Task: estimate the DFT-HSE06 result for a N(O)-N(O) pair in InGaZnO4 (indium gallium zinc oxide) (P2/m, no. 10) (ordered cation sublattice, most stable configuration taken separately for each charge state) (remark: the pair may not be bound; the supercell may bias an open shell's anisotropy; not checked against measurements).
Answer: transition level above the valence band top at a hydrostatic volume change of -1.5% (-1/-2) 2.331 eV, transition level above the valence band top at a hydrostatic volume change of +1.5% (-1/-2) 2.376 eV, transition level above the valence band top at -2% biaxial strain in the (001) plane (-1/-2) 2.498 eV, transition level above the valence band top at +2% biaxial strain in the (001) plane (-1/-2) 2.155 eV, transition level above the valence band top at -1% strain under uniaxial stress along [100] (-1/-2) 2.388 eV and transition level above the valence band top at +1% strain under uniaxial stress along [100] (-1/-2) 2.315 eV